Simulation summary

According to HSE, LiYW2O8 (space group C2/c, #15) has a total magnetic moment per atom of 0.0 μB per atom.
At the r²SCANh level, KAgC2O5 (space group C2/c, #15) shows a total magnetic moment per atom of 0.0 μB per atom.
At the r²SCAN level, Al3Nb6O11 (space group P-3m1, #164) shows a total magnetic moment per atom of 0.0 μB per atom.
At the r²SCAN+rVV10 level, BaSb (space group Immm, #71) shows a total magnetic moment per atom of 0.0 μB per atom.
At the r²SCAN level, LiBaF3 (space group P63/mmc, #194) shows a total magnetic moment per atom of 0.0 μB per atom.
At the r²SCAN level, 2H-WSeS (space group P63mc, #186) shows a total magnetic moment per atom of 0.0 μB per atom.
At the r²SCAN+U level, Mn3Fe2VO8 (space group R3m, #160) shows a total magnetic moment per atom of 1.0 μB per atom.
At the r²SCAN level, TlCu3Se2 (space group C2/m, #12) shows a total magnetic moment per atom of 0.0 μB per atom.